## Cu(hfac)(cod) adsorbed on Al-terminated θ-CuAl2(001) precovered with 3.8 C2H5 per nm², 1.83 nm² cell, cod: 1,5-cyclooctadiene, hfac: hexafluoroacetylacetonate
rev-vdW-DF2 results
remark: the layer rearranges into a higher form than its reference, and a lower one may exist; an adsorbed state may be short-lived; it may split as it lands
shortest bond from adsorbate Cu to surface Al: 2.44 Å
shortest bond from adsorbate O to surface Al: 1.81 Å
shortest bond from adsorbate C to surface Al: 2.22 Å
longest Cu-C bond length within the adsorbate: 2.17 Å
longest C-C bond length within the adsorbate: 1.55 Å
longest O-C bond length within the adsorbate: 1.44 Å